DFT results

| Formula | Space group | Theory | E_form [eV/atom] | lab value |
|---|---|---|---|---|
| Au1 Ga1 Li1 Mn1 | F-43m | r²SCAN | -0.39 | - |
| Y2O2(SO4) | C2/c | r²SCAN | -2.95 | - |
| germanium(IV) oxide | I-4 | r²SCAN | -1.70 | GeO2 (phase not stated): formation enthalpy = -580 kJ/mol (298 K) |
| Ba1 Cu1 Sc1 Se3 | Cmcm | HSEsol | -1.76 | - |